First-principles data

r2SCAN on HSE06 geometries gives Hf on Al's site next to Li on Al's site in wurtzite AlN (P63mc) (charge +1, spin 1, about Cs symmetry, nucleus: Al with 4 N at 1.87 to 1.89 Å, 1.89 Å from the atom with the most spin, mean of 2 alike, the higher in isotropic coupling's size of 2 such) a ²⁷Al quadrupolar coupling constant of 3.49 MHz and a Voronoi spin population of the atom of -0.004 electrons.